Calculated properties

According to EAM (force field), Al2 Au3 Co3 (Fmmm) has an arithmetic mean of the Voigt and Reuss shear moduli of 46.68 GPa and an aggregate Young's modulus Y (VRH) of 125.8 GPa.
At the SevenNet-l3i5 (machine-learned potential) level, ordered Ta0.5Nb0.5N (P321) (-1.5% uniaxial strain parallel to [1-100]) shows a mean atomic volume of 11.7 A^3/atom.
According to PBEsol, Ba2 O6 Ti1 Zr1 (Fm-3m) (+1.5% biaxial (001) strain at constant perpendicular cell length) has a ⟨dNN⟩ of 2.187 Å, a distance from titanium to the closest atom in its first coordination shell of 1.974 Å and a d_max from Ti to its first coordination shell of 2.011 Å.
According to MACE-MPA-0 (machine-learned potential), SnGe (R3m) (+1.6% biaxial strain in the (0001) plane) has a strain-induced change in total energy of 3.291 meV per atom and a ⟨σ∥⟩ (tension positive) of 1.087 GPa.